ZnSe (F-43m) with As replacing 1.56% of the Se atoms (3.4×10²⁰ cm⁻³), neutral dopants on a regular lattice, r2SCAN cell of the dopant-free crystal, SOC off
functional: LAK on r2SCAN geometries
remark: not checked against measurements; its carriers are neither clearly free nor bound; the valence band edge is ill-defined
calculated centre of gravity of the majority-spin impurity band in the band gap above the top of the valence band: 0.06 eV
calculated offset from the valence band maximum to the bottom of the majority-spin in-gap dopant band: 0.03 eV
calculated in-gap impurity band (IB) upper edge for majority spin (VBM = 0): 0.13 eV
filling fraction of the dopant-induced majority-spin band in the gap: 88 %
weight of the majority-spin in-gap impurity states on the As site: 15 %
percentage of the dopant-induced majority-spin band in the gap residing on the atoms next to arsenic: 12 %

2H polytype of WS$_2$ (P63/mmc) with fluorine replacing 6.25% of the sulfur (2.3×10²¹ dopant atoms per cm³), bulk layered crystal, periodic neutral dopants, undoped r2SCAN+rVV10 lattice, site symmetry m, no SOC
functional: TASK on r2SCAN+rVV10 geometries
remark: not checked against measurements; another form is close in energy, and other methods may prefer it
calculated centre of gravity of the majority-spin impurity band in the band gap above the top of the valence band: 0.24 eV
calculated offset from the valence band maximum to the bottom of the majority-spin in-gap dopant band: 0.08 eV
calculated in-gap impurity band (IB) upper edge for majority spin (VBM = 0): 0.36 eV
filling fraction of the dopant-induced majority-spin band in the gap: 100 %
weight of the majority-spin in-gap impurity states on the F site: 7 %
percentage of the dopant-induced majority-spin band in the gap residing on the atoms next to fluorine: 74 %